Simulation summary

With DFT-r2SCAN, we obtain for a (11-20) slab of Ga3O3(PO4) (R3m) a surface formation energy of 1.96 J/m².
With DFT-r2SCAN, we obtain for a (110) slab of CuBe2GaS4 (I-4) a surface formation energy of 1.11 J/m².
Calculations on a (22-1) slab of In5P3S3 (Cm) with r²SCAN+rVV10 yield a surface formation energy of 0.78 J/m².
Calculations on a (10-11) slab of LiSr2Ni16 (R3m) with DFT-r2SCAN yield a surface formation energy of 1.51 J/m².
Calculations on a (211) slab of Ni3FeS4 (P-43m) with DFT-r2SCAN yield a surface formation energy of 0.72 J/m².
Calculations on a (010) slab of Y3TaN4 (Cmmm) with DFT-r2SCAN yield a surface formation energy of 1.29 J/m².
Calculations on a (010) slab of YFe4Si2 (Pnnm) with DFT-r2SCAN yield a surface formation energy of 2.03 J/m².
Calculations on a (311) slab of In7GaP8 (F-43m) with r²SCAN+rVV10 yield a surface formation energy of 1.02 J/m².
Calculations on a (010) slab of YNi4Si (Cmmm) (NM calculation) with DFT-r2SCAN yield a surface formation energy of 2.02 J/m².
Calculations on the (201) surface of CaPbF4 (P4/mmm) with DFT-r2SCAN yield a surface formation energy of 0.41 J/m².
Calculations on a (201) slab of CuCdGaS3 (C222_1) with DFT-r2SCAN yield a surface formation energy of 0.56 J/m².
Calculations on a (110) slab of Mn3FeCo4 (P4/mmm) with DFT-r2SCAN yield a surface formation energy of 2.50 J/m².
Calculations on a (101) slab of Mg2CdSe3 (Cc) with DFT-r2SCAN yield a surface formation energy of 0.48 J/m².
With DFT-r2SCAN, we obtain for a (131) slab of Y5ZrN6 (C2/m) a surface formation energy of 1.21 J/m².
With DFT-r2SCAN, we obtain for the (001) surface of TiW4 (C2/m) a surface formation energy of 3.41 J/m².
With DFT-r2SCAN, we obtain for a (10-10) slab of Mg3Ga2Se6 (R3) a surface formation energy of 0.46 J/m².
With DFT-r2SCAN, we obtain for a (001) slab of La2ZnO4 (Cmce) a surface formation energy of 0.99 J/m².
Calculations on the (10-13) surface of SrGaGe (P63/mmc) with DFT-r2SCAN yield a surface formation energy of 0.69 J/m².
Calculations on a (001) slab of BaCu2O2 (I4_1/amd) with DFT-r2SCAN yield a surface formation energy of 0.77 J/m².
Calculations on a (221) slab of FeSi-type RuSi (P2_13) with DFT-r2SCAN (remark: may be polar) yield a surface formation energy of 2.49 J/m².
Calculations on a (010) slab of Cu5Au (Cmmm) with DFT-r2SCAN yield a surface formation energy of 1.46 J/m².
With DFT-r2SCAN, we obtain for a (31-1) slab of Ti5N2 (C2/c) a surface formation energy of 2.52 J/m².
Calculations on a (10-10) slab of CaHg3 (P6_3/mmc) with DFT-r2SCAN yield a surface formation energy of 0.51 J/m².
With r²SCAN+rVV10, we obtain for a (101) slab of Cd2AsBr (I-42d) (remark: perhaps lowered by a distortion) a surface formation energy of 0.44 J/m².
Calculations on a (210) slab of D03 Fe3Ga with DFT-r2SCAN yield a surface formation energy of 2.00 J/m².
With r²SCAN+rVV10, we obtain for a (112) slab of La2ZnBi4 (P-4m2) a surface formation energy of 0.81 J/m².
With DFT-r2SCAN, we obtain for the (010) surface of Hf3NiC (Cmcm) (no spin) a surface formation energy of 2.25 J/m².
Calculations on a (110) slab of Ti4N (Cmmm) with DFT-r2SCAN yield a surface formation energy of 2.19 J/m².
With DFT-r2SCAN, we obtain for a (101) slab of Ti4GeSi7 (I2_12_12_1) a surface formation energy of 1.92 J/m².
Calculations on a (001) slab of Ba2TaO4 (I4/mmm) with DFT-r2SCAN yield a surface formation energy of 0.39 J/m².
Calculations on a (2-1-12) slab of Mn4FeGe3 (P-31m) with DFT-r2SCAN yield a surface formation energy of 1.27 J/m².
Calculations on a (001) slab of VZn2 (I4/mmm) with DFT-r2SCAN yield a surface formation energy of 1.33 J/m².